DFT results

Q: What does PBE give for NbW3 (Fm-3m) (remark: without LO-TO splitting)?
A: The maximum zone-center phonon frequency (no LO-TO splitting) is 240 cm-1.

Q: What does EAM (force field) give for NiTi2 (Fm-3m) (on the lattice of NiCu2) (remark: without LO-TO splitting)?
A: The maximum zone-center phonon frequency (no LO-TO splitting) is 349 cm-1.

Task: estimate the PET-OMat-S+D3(BJ) (machine-learned potential) result for B4N3P (P-6m2) (remark: without LO-TO splitting).
Answer: maximum zone-center phonon frequency (no LO-TO splitting) 1633 cm-1

Q: What does PBEsol give for SiTi (Fm-3m) (-0.5% biaxial strain in the (001) plane) (remark: without LO-TO splitting)?
A: The maximum zone-center phonon frequency (no LO-TO splitting) is 418 cm-1.